Task: estimate the PET-OMat-S (machine-learned potential) result for Cu4OsN4 in No. 215.
Answer: formation energy 0.58 eV/atom

Q: What does GGA-PBE give for Mn2OSe in No. 119 (remark: not the ground state; doubtful: it includes the strain energy of another functional's geometry)?
A: The formation energy is -0.56 eV/atom.

Q: What does MACE-MPA-0 (machine-learned potential) give for LuZrNO2 in No. 51?
A: The formation energy is -2.37 eV/atom.

Task: estimate the MACE-MPA-0 (machine-learned potential) result for RbLiTi4O8 in No. 216.
Answer: formation energy -2.74 eV/atom

Task: estimate the PBE+U result for Li3TiFe4O8 in No. 2.
Answer: formation energy -2.13 eV/atom

Q: What does GGA-PBE give for ZrN in No. 187?
A: The formation energy is -1.36 eV/atom.
When ZrN (B1, Fm-3m) is measured, the formation enthalpy is -365.5 kJ/mol, or -1.894 eV/atom.

Task: estimate the DFT-LDA result for TaNbC2 in No. 74.
Answer: formation energy -0.65 eV/atom

Q: What does r²SCAN give for Fe2Co2PdNi3 in No. 25 (remark: doubtful: it includes the strain energy of another functional's geometry)?
A: The formation energy is -0.07 eV/atom.

Task: estimate the PBE+U result for GdOsB4 in No. 55.
Answer: formation energy -0.53 eV/atom

Task: estimate the SevenNet-0 (machine-learned potential) result for κ-Co3AlC in No. 221.
Answer: formation energy -0.27 eV/atom

Task: estimate the r2SCAN+D4 result for BiS2 in No. 205.
Answer: formation energy -0.09 eV/atom

Task: estimate the PBE+U result for GdRu12C6 in R-3m.
Answer: formation energy 0.33 eV/atom